Computed values

formula; space group; theory; remark; mixing energy relative to Ga2Te5 and Al2Te5 in the Cmc21 structure [meV per atom]
AlGaTe5; Cmc21; TM; doubtful: it includes the strain energy of another functional's geometry; -0.498